Al at the Σ11 (113)[1-10] symmetric tilt grain boundary in fcc Cu, sitting substitutionally on Cu positions, solute excess counted as 4.72 solute atoms per nm² by r²SCAN => minimum Al-Cu distance 2.53 Å, aluminum solute charge by Bader partitioning 1.60 e, increase in normal expansion over the pure, solute-free grain boundary 0.09 Å